Calculated properties

At the vdW-DF3-opt2 level, orthorhombic P2Se2S (Cmc21) shows an exfoliation energy per unit area of 16.9 meV Å⁻².